First-principles data

formula; case; method; remark; result
gas-phase ligand-exchange reaction ZrCl4 + SiF4 → ZrCl3F + SiClF3; -; transition-state theory with Eckart tunneling on PW6B95-D3(BJ)//ωB97X-D3(BJ); "not checked against measurements; part of the path wasn't followed, so the barrier may be higher"; "log10 of the high-pressure-limit rate constant (cm³ molecule⁻¹ s⁻¹) at 100 °C -23.2; log10 of the high-pressure-limit rate constant (cm³ molecule⁻¹ s⁻¹) at 200 °C -21.3; log10 of the high-pressure-limit rate constant (cm³ molecule⁻¹ s⁻¹) at 300 °C -19.9; log10 of the high-pressure-limit rate constant (cm³ molecule⁻¹ s⁻¹) at 400 °C -19.0"
the gas-phase silylation Ti(N(CH3)2)4 + SiH2Cl2 → Ti(N(CH3)2)3(SiHCl2) + HN(CH3)2; -; transition-state theory with Eckart tunneling on r2SCAN-D4//ωB97X-D3(BJ); "not checked against measurements; part of the path wasn't followed, so the barrier may be higher"; "log10 of the high-pressure-limit rate constant (cm³ molecule⁻¹ s⁻¹) at 100 °C -27.3; log10 of the high-pressure-limit rate constant (cm³ molecule⁻¹ s⁻¹) at 200 °C -24.8; log10 of the high-pressure-limit rate constant (cm³ molecule⁻¹ s⁻¹) at 300 °C -23.2; log10 of the high-pressure-limit rate constant (cm³ molecule⁻¹ s⁻¹) at 400 °C -22.0"
gas-phase reaction Rh(NH2)F5 + NH3 → Rh(NH2)2F4 + HF; -; transition-state theory with Eckart tunneling on PBE0-D3(BJ)//ωB97X-D3(BJ); "the same calculation in ωB97M-V missed its lab check on rates; spin-contaminated; needs a change of spin, so may be far slower; another path, which needs no crossing of spins, may set the rate; overstated, as the saddle lies below the reactants"; "lg(k/cm³ molecule⁻¹ s⁻¹) for reaction on the quartet spin surface at 100 °C and p → ∞ -11.3; lg(k/cm³ molecule⁻¹ s⁻¹) for reaction on the quartet spin surface at 200 °C and p → ∞ -11.5; lg(k/cm³ molecule⁻¹ s⁻¹) for reaction on the quartet spin surface at 300 °C and p → ∞ -11.6; lg(k/cm³ molecule⁻¹ s⁻¹) for reaction on the quartet spin surface at 400 °C and p → ∞ -11.6"
gas-phase oxidative addition Ru(cod)(CO)2 + SiH2Cl2 → RuH(SiHCl2)(cod)(CO)2; cod: 1,5-cyclooctadiene; transition-state theory with Eckart tunneling on ωB97M-V//ωB97X-D3(BJ); "this method missed its lab check on rates; overstated, as the saddle lies below the reactants; may be far slower at low pressure"; "log10 of the high-pressure-limit rate constant (cm³ molecule⁻¹ s⁻¹) at 100 °C -13.5; log10 of the high-pressure-limit rate constant (cm³ molecule⁻¹ s⁻¹) at 200 °C -13.9; log10 of the high-pressure-limit rate constant (cm³ molecule⁻¹ s⁻¹) at 300 °C -14.2; log10 of the high-pressure-limit rate constant (cm³ molecule⁻¹ s⁻¹) at 400 °C -14.3"
abstraction W(CH3)6(g) + NH2(g) → W(CH2)(CH3)5(g) + NH3(g); -; transition-state theory with Eckart tunneling on PW6B95-D3(BJ)//ωB97X-D3(BJ); not checked against measurements; "log10 of the high-pressure-limit rate constant (cm³ molecule⁻¹ s⁻¹) at 100 °C -14.2; log10 of the high-pressure-limit rate constant (cm³ molecule⁻¹ s⁻¹) at 200 °C -14.0; log10 of the high-pressure-limit rate constant (cm³ molecule⁻¹ s⁻¹) at 300 °C -13.8; log10 of the high-pressure-limit rate constant (cm³ molecule⁻¹ s⁻¹) at 400 °C -13.7"
gas-phase reaction WH2(O)F2 + H2 → WH3(O)F + HF; -; transition-state theory with Eckart tunneling on CCSD(T)//ωB97X-D3(BJ) (ωB97X-V for some structures); "the same calculation in ωB97M-V missed its lab check on rates; its basis overbinds saddles with such heavy atoms, so the barrier is probably too low"; "log10 of the high-pressure-limit rate constant (cm³ molecule⁻¹ s⁻¹) at 100 °C -27.6; log10 of the high-pressure-limit rate constant (cm³ molecule⁻¹ s⁻¹) at 200 °C -24.3; log10 of the high-pressure-limit rate constant (cm³ molecule⁻¹ s⁻¹) at 300 °C -22.2; log10 of the high-pressure-limit rate constant (cm³ molecule⁻¹ s⁻¹) at 400 °C -20.7"
gas-phase reaction Ru(acac)2(CO)2 + C6H5OH → Ru(OC6H5)(acac)(CO)2 + Hacac; "second reactant: a molecular model of a phenolic hydroxyl; surface modeled: an oxidised carbon mask, or a resist; Hacac: acetylacetone (enol), acac: acetylacetonate"; transition-state theory with Eckart tunneling on PBE0-D3(BJ)//ωB97X-D3(BJ); "not checked against measurements; in ωB97M-V at 300 °C it's limited by the products' separation, so only an upper bound; the new group bends back onto the metal, which a surface may not allow"; "log10 of the high-pressure-limit rate constant (cm³ molecule⁻¹ s⁻¹) at 100 °C -23.9; log10 of the high-pressure-limit rate constant (cm³ molecule⁻¹ s⁻¹) at 200 °C -20.7; log10 of the high-pressure-limit rate constant (cm³ molecule⁻¹ s⁻¹) at 300 °C -18.6; log10 of the high-pressure-limit rate constant (cm³ molecule⁻¹ s⁻¹) at 400 °C -17.3"
Br + Ga(C2H5)3 → HBr + Ga(CH3CH)(C2H5)2 (abstraction, gas phase); -; transition-state theory with Eckart tunneling on PBE0-D3(BJ)//ωB97X-D3(BJ); "a lower saddle may exist; the pair may be trapped as a complex"; "log10 of the high-pressure-limit rate constant (cm³ molecule⁻¹ s⁻¹) at 100 °C -12.1; log10 of the high-pressure-limit rate constant (cm³ molecule⁻¹ s⁻¹) at 200 °C -11.8; log10 of the high-pressure-limit rate constant (cm³ molecule⁻¹ s⁻¹) at 300 °C -11.6; log10 of the high-pressure-limit rate constant (cm³ molecule⁻¹ s⁻¹) at 400 °C -11.4"
gas-phase reaction Al(CH3)3 + Si(OH)3(Si(OH)3) → Al(Si(OH)3)(CH3)2 + Si(OH)3(CH3); "second reactant: a molecular model of an oxygen vacancy, which is an Si-Si bond; surface modeled: silica"; transition-state theory with Eckart tunneling on r2SCAN-D4//ωB97X-D3(BJ); "not checked against measurements; the pair has a much lower bound form, so the molecule may stay on the site instead; another of the model's groups binds in the highest saddle, which may lie too low"; "log10 of the high-pressure-limit rate constant (cm³ molecule⁻¹ s⁻¹) at 100 °C -21.2; log10 of the high-pressure-limit rate constant (cm³ molecule⁻¹ s⁻¹) at 200 °C -20.3; log10 of the high-pressure-limit rate constant (cm³ molecule⁻¹ s⁻¹) at 300 °C -19.8; log10 of the high-pressure-limit rate constant (cm³ molecule⁻¹ s⁻¹) at 400 °C -19.3"
the gas-phase protolysis SnCl4 + CH3CH2OH → Sn(CH3CH2O)Cl3 + HCl; -; transition-state theory with Eckart tunneling on r2SCAN-D4//ωB97X-D3(BJ); the same calculation in ωB97M-V missed its lab check on rates; "log10 of the high-pressure-limit rate constant (cm³ molecule⁻¹ s⁻¹) at 100 °C -18.6; log10 of the high-pressure-limit rate constant (cm³ molecule⁻¹ s⁻¹) at 200 °C -17.7; log10 of the high-pressure-limit rate constant (cm³ molecule⁻¹ s⁻¹) at 300 °C -17.2; log10 of the high-pressure-limit rate constant (cm³ molecule⁻¹ s⁻¹) at 400 °C -16.7"
the gas-phase abstraction SnCl4 + GeH3 → SnCl3 + GeH3Cl; -; transition-state theory with Eckart tunneling on PBE0-D3(BJ)//ωB97X-D3(BJ); -; "log10 of the high-pressure-limit rate constant (cm³ molecule⁻¹ s⁻¹) at 100 °C -11.4; log10 of the high-pressure-limit rate constant (cm³ molecule⁻¹ s⁻¹) at 200 °C -11.6; log10 of the high-pressure-limit rate constant (cm³ molecule⁻¹ s⁻¹) at 300 °C -11.6; log10 of the high-pressure-limit rate constant (cm³ molecule⁻¹ s⁻¹) at 400 °C -11.7"
protolysis AlH(CH3)2 + CH3CH(CH3)OH → AlH(CH3CH(CH3)O)(CH3) + CH4 (gas phase); -; transition-state theory with Eckart tunneling on CCSD(T)//ωB97X-D3(BJ); "the same calculation in ωB97M-V missed its lab check on rates; overstated, as the saddle lies below the reactants"; "log10 of the high-pressure-limit rate constant (cm³ molecule⁻¹ s⁻¹) at 100 °C -12.9; log10 of the high-pressure-limit rate constant (cm³ molecule⁻¹ s⁻¹) at 200 °C -13.4; log10 of the high-pressure-limit rate constant (cm³ molecule⁻¹ s⁻¹) at 300 °C -13.7; log10 of the high-pressure-limit rate constant (cm³ molecule⁻¹ s⁻¹) at 400 °C -13.9"
gas-phase ligand-exchange reaction TaCl5 + GeH4 → TaHCl4 + GeH3Cl; -; transition-state theory with Eckart tunneling on PBE0-D3(BJ)//ωB97X-D3(BJ); not checked against measurements; "log10 of the high-pressure-limit rate constant (cm³ molecule⁻¹ s⁻¹) at 100 °C -25.1; log10 of the high-pressure-limit rate constant (cm³ molecule⁻¹ s⁻¹) at 200 °C -22.5; log10 of the high-pressure-limit rate constant (cm³ molecule⁻¹ s⁻¹) at 300 °C -20.8; log10 of the high-pressure-limit rate constant (cm³ molecule⁻¹ s⁻¹) at 400 °C -19.6"
gas-phase reaction Ti(CH3O)Cl3 + CH3OH → Ti(CH3O)2Cl2 + HCl; -; transition-state theory with Eckart tunneling on r2SCAN-D4//ωB97X-D3(BJ); the same calculation in ωB97M-V missed its lab check on rates; "log10 of the high-pressure-limit rate constant (cm³ molecule⁻¹ s⁻¹) at 100 °C -15.4; log10 of the high-pressure-limit rate constant (cm³ molecule⁻¹ s⁻¹) at 200 °C -15.1; log10 of the high-pressure-limit rate constant (cm³ molecule⁻¹ s⁻¹) at 300 °C -14.9; log10 of the high-pressure-limit rate constant (cm³ molecule⁻¹ s⁻¹) at 400 °C -14.8"
the gas-phase oxidative addition Ru(dmbd)(CO)2 + PH3 → RuH(dmbd)(PH2)(CO)2; dmbd: 2,3-dimethylbutadiene; transition-state theory with Eckart tunneling on ωB97M-V//ωB97X-D3(BJ); "this method missed its lab check on rates; a lower saddle may exist; overstated, as the saddle lies below the reactants; may be far slower at low pressure; the pair may be trapped as a complex"; "log10 of the high-pressure-limit rate constant (cm³ molecule⁻¹ s⁻¹) at 100 °C -9.5; log10 of the high-pressure-limit rate constant (cm³ molecule⁻¹ s⁻¹) at 200 °C -9.9; log10 of the high-pressure-limit rate constant (cm³ molecule⁻¹ s⁻¹) at 300 °C -10.5; log10 of the high-pressure-limit rate constant (cm³ molecule⁻¹ s⁻¹) at 400 °C -10.9"
gas-phase protolysis Ni(CH2CHCH2)Cp + CH3C(O)OH → Ni(CH3C(O)O)Cp + CH3CHCH2; -; transition-state theory with Eckart tunneling on r2SCAN-D4//ωB97X-D3(BJ); "the same calculation in ωB97M-V missed its lab check on rates; needs a change of spin, so may be far slower; another path, which needs no crossing of spins, may set the rate"; "log₁₀ k∞ at 100 °C (triplet PES, k∞ in cm³ molec⁻¹ s⁻¹) -19.1; log₁₀ k∞ at 200 °C (triplet PES, k∞ in cm³ molec⁻¹ s⁻¹) -18.1; log₁₀ k∞ at 300 °C (triplet PES, k∞ in cm³ molec⁻¹ s⁻¹) -17.3; log₁₀ k∞ at 400 °C (triplet PES, k∞ in cm³ molec⁻¹ s⁻¹) -16.8"